{"compound": "BiTlF6", "space_group": "R-3", "system": "-1.2% biaxial strain in the (10-10) plane", "method": "r²SCAN", "E_strain [meV per atom]": 0.488, "⟨σ∥⟩ (tension positive) [GPa]": -0.360}